Computed values

[HSE06 on r2SCAN geometries] amorphous form of InGaZnO4, Zn atom (bonded to 3 O; 2.81 Å from the defect) at an O vacancy holding two H (charge +2; as one H on metal and a hydroxyl; the missing O was bonded to 2 Ga and 1 Zn; nearest metals Ga at 2.0 Å, Zn at 2.1 Å, Ga at 2.5 Å, Ga at 3.1 Å and In at 3.4 Å) (remark: such values missed their lab check; a learned potential made the glass): ⁶⁷Zn quadrupole coupling constant (C_Q) = 52.5 MHz